Compound & Space group & System & Method & Remark & Result \\
\hline
carbon (C) & Fd-3m & brittle cleavage on a (111) plane containing an interstitial hydrogen layer, 18.24 H per nm² or 1 per primitive cell of the plane, neutral cell, cut between atomic planes 1.54 Å apart & r2SCAN+rVV10 on r2SCAN geometries & not checked against measurements; the guests by themselves already part the crystal & change in relaxed work of separation per H atom (bulk-to-surface segregation energy, negative if embrittling) -3.46 eV; relative change in relaxed W_sep vs. the pure crystal -95.4 %; Griffith work of fracture after relaxation (both fracture surfaces together) 0.493 J/m2 \\
wurtzite GaN & P63mc & Al on Ga's site next to interstitial N, charge +1, spin 1, about Cs symmetry, nucleus: Ga with 4 N at 1.90 to 1.96 Å, 1.96 Å from the atom with the most spin, mean of 2 alike & PBEsol on HSE06 geometries & the isotropic part lacks core polarization & isotropic hf interaction constant a of ⁶⁹Ga 52.9 MHz; ⁶⁹Ga anisotropic hyperfine parameter b (A∥ = a + 2b) 11.8 MHz \\
Al(CH3)F adsorbate on Al3Ti(110), Al-terminated & - & - & rev-vdW-DF2 & - & adsorbate net charge from Bader charge analysis -0.53 e; work function change upon adsorption at one adsorbate per 1.4 nm² 0.04 eV; highest unscaled harmonic adsorbate frequency ω_max 3007 cm^-1 \\
methyl-functionalized amorphous SiO2 (model of SiOCH) with 2.8 Si-CH3/nm² and 1.4 OH/nm² & - & reaction O-H* + Ru(acac)3 → O-Ru(acac)2* + Hacac (Ru(acac)3 = tris(acetylacetonato)ruthenium) at a full inhibitor layer of (dimethylamino)trimethylsilane (bound by SiMe3(NMe2) + H* → SiC3H9* + C2H7N; 0.7 per nm²), 1.45 nm² cell, gas at 10 Pa & transition-state theory on r2SCAN+rVV10 & not checked against measurements; one patch of a glass that a learned potential made; the separated products may be too high; the slab may have a lower form; with estimated vibrations & Arrhenius activation energy for product desorption into the gas phase at 250 °C 0.72 eV; log10 A (s⁻¹) for desorption of the gaseous product at 250 °C 18.0; log10 k_des (k_des in s⁻¹) for the gaseous product at 250 °C 11.1 \\